{"compound": "Si-Ge bond oxidation in SiGe (modeled as a Si(OH)F₂-GeH₃ cluster) by peracetic acid (PAA) in aqueous solution", "system": "multistep oxidation in 1 M etchant with 3 extra explicit solvent waters", "method": "r2SCAN-D4/SMD//B3LYP-D4", "remark": "this method missed its lab check; ωB97M-V's barriers for Ge and SiGe are far above those from measured etch rates", "activation free energy at 25 °C (largest rise from the reactants or any earlier minimum) [kJ mol⁻¹]": 36.6, "common logarithm of the transition-state theory (TST) rate per bond per second in 1 molar etchant at 25 °C": 6.4}